Calculated properties

DD-PBE0 on HSE06 geometries predicts that a Ga-on-As antisite in gallium arsenide (charge -1, spin 1/2, about C3v symmetry, nucleus: As with 4 Ga at 2.45 to 2.46 Å, 8.09 Å from the atom with the most spin, mean of 3 alike) has a quadrupole coupling constant e²qQ/h of ⁷⁵As of 2.74 MHz and a N↑ − N↓ in the atom's Voronoi cell of 0.016 electrons.